Task: estimate the DD-PBE0 on HSE06 geometries result for $\mathrm{C_{O}}$ in alpha-alumina (No. 167) (charge +1, spin 1/2, about C1 symmetry, nucleus: Al with 5 O at 1.81 to 2.06 Å, 2.41 Å from the atom with the most spin) (remark: this charge is never the stable one; the isotropic part lacks core polarization).
Answer: ²⁷Al Fermi contact coupling A$_{iso}$ 9.10 MHz and axial hyperfine coupling constant b of ²⁷Al with A∥ = a + 2b 5.19 MHz